Simulation summary

crystal, space group, system, theory, surface energy γ [J m-2]
rock salt SbTm, -, "(110) surface plane, half a plane of SbTm termination above SbTm", r²SCAN+rVV10, 1.15
tetragonal MoO6ScZr, "P42nm, No. 102", "(100) surface plane, O termination above 2 O", r²SCAN+U, 1.15
orthorhombic GeNiZr, "Pnma, No. 62", "(100) surface plane, half a plane of Zr termination above half a plane of Zr and Ni", r²SCAN, 2.28
CsGaCl4, Pnma, "(100) surface, ending in Cl over Cs", r²SCAN+rVV10, 0.19
monoclinic K2Ca(SO4)2·H2O, "P21/m, No. 11", "(001) surface plane, O termination above O and S", r²SCAN, 0.27
monoclinic N3Ti2Zr2, "C2/m, No. 12", "(31-1) surface plane, Ti termination above Zr2N3", r²SCAN, 1.63
double perovskite CaIrO6Sr2, -, "(10-1) surface plane, O termination above O and O", r²SCAN, 1.40
monoclinic Ba2O17P6, "P21, No. 4", "(001) surface plane, half a plane of O termination above O, half a plane of P, O, O, half a plane of O and O", r²SCAN, 0.54
tetragonal Cu2Ge2Y, "I4/mmm, No. 139", "(103) surface plane, Cu termination above Ge", r²SCAN, 1.05
orthorhombic Al2HoNi, "Cmcm, No. 63", "(100) surface plane, Al2HoNi termination above Al2HoNi", r²SCAN, 1.82
cubic Ga7Pd3, "Im-3m, No. 229", "(110) surface plane, half a plane of Ga termination above Pd", r²SCAN, 1.08
ilmenite-type CuO3V, "R-3, No. 148", "(0001) surface plane, Cu termination above 3 O", r²SCAN, 0.54